DFT results

monoclinic ZrNF (001) in P2₁/c, 7.9 Å film / PET-OMAD-S (machine-learned potential) / surface energy per unit area: 2.15 J m⁻²